Computed values

At the HSE06 level, the (111) facet of ClO₄TmW in P1̄, triclinic (outermost layer Tm, subsurface O, from the bulk band edges) (remark: 4f levels left out) shows an electron affinity of 2.81 eV.
According to HSE06, a Si vacancy next to the O interstitial (V_Si–Oᵢ) in diamond cubic silicon in Fd3̄m, cubic (remark: shallow levels aren't counted) has a maximum stable defect charge q of 1 e and a minimum stable defect charge q of -1 e.
According to r2SCAN, a C dopant on an O site next to a Ga dopant on an In site (C_O–Ga_In) in bixbyite indium oxide (remark: the host may rearrange around C_O(+4)) has a binding energy for (C_O-Ga_In) (q = +4) formed from C_O (q = +4) + Ga_In (q = 0) (isolated defects minus complex) of 1.02 eV.
According to r2SCAN, the (001) facet of Magnéli phase O₁₇V₉ (outermost layer O, subsurface V₂O, O and O) has a direction-averaged surface stress (tensile positive) of 1.3 N/m.
According to HSE06, the H vacancy (V_H) in ZnC₆H₂O₄N₂·2H₂O in P1̄, triclinic (crystallographic site 2i, (x, y, z) = (0.2, 0.75, 0.64)) (remark: further charges may be stable) has a (+/0) charge transition level above the VBM of 0.59 eV, a (+/0) charge transition level below the CBM of 3.01 eV, a (0/-) charge transition level above the VBM of 3.58 eV and a (0/-) charge transition level below the CBM of 0.02 eV.
According to r²SCAN with HSE06 band edges, the H interstitial (Hᵢ) in AsMgPSi in I2₁2₁2₁, orthorhombic has a (+/-) charge transition level above the VBM of 1.33 eV and a (+/-) charge transition level below the CBM of 0.56 eV.
At the r²SCAN+rVV10 with HSE06 band edges level, an O dopant on a Te site (O_Te) in indium monotelluride in R3̄m, rhombohedral (under the most favorable growth conditions for the defect) shows a defect formation energy at the valence band maximum (q = 0) of 1.21 eV, a defect formation energy at the valence band maximum (q = -1) of 2.42 eV and a defect formation energy at the valence band maximum (q = -2) of 3.30 eV.
According to HSE06, rhodium(III) bromide in C2/m, monoclinic has a theoretical bandgap in the monolayer limit of 2.92 eV.